Calculations on Cuᵢ in Zr₃GeO₈ [I-42m] with the study of a defect (r²SCAN, against HSE06's band edges) yield a defect's formation energy in mid-gap, under the growth that favours it of 3.24 eV and a mid-gap cost of interstitial Cu from its element of 3.24 eV.
Calculations on V_O in neodymium actinium oxide Nd₃Ac₅O₁₂ [P3m1] with the study of a defect (r²SCAN, against HSE06's band edges) yield a defect's formation energy in mid-gap, under the growth that favours it of -2.04 eV.
With the study of a defect (r²SCAN, against HSE06's band edges), we obtain for Hᵢ in Ba₂AcZr₃AsO₈ [P4/nmm] a defect's formation energy in mid-gap, under the growth that favours it of 1.36 eV.
Calculations on Cuᵢ in BaLaGaHfO₆ [R3] with the study of a defect (r²SCAN, against HSE06's band edges) yield a defect's formation energy in mid-gap, under the growth that favours it of 3.78 eV and a mid-gap cost of interstitial Cu from its element of 3.78 eV.
Calculations on S_Cl in Tl₆Cd₂Br₃Cl₇ [Pm] with the study of a defect (r²SCAN+rVV10, against HSE06's band edges, with one trapped carrier's self-interaction removed) yield a defect's formation energy in mid-gap, under the growth that favours it of -0.24 eV.
With the study of a defect (r²SCAN, against HSE06's band edges), we obtain for P_S in lithium zinc aluminum sulfide LiZn₂AlS₄ [Pmn2₁] a defect's formation energy in mid-gap, under the growth that favours it of 1.10 eV.
With the study of a defect (r²SCAN+rVV10, against HSE06's band edges), we obtain for Zn_Sb in tetradymite-type Sb₂Te₂Se a defect's formation energy in mid-gap, under the growth that favours it of 0.52 eV.
With the study of a defect (r²SCAN+rVV10, against HSE06's band edges), we obtain for N_O in titanium osmium oxide TiOsO₃ [R-3] a defect's formation energy in mid-gap, under the growth that favours it of 1.82 eV.